crystal  space group  method  remark  energy of mixing from HgTeSe2 and HgTeS2 in the C2/m structure [meV/atom]
HgTeSeS  C2/m  r2SCAN+D3(BJ)  doubtful: the cell and its end members may not have kept one structure  3.596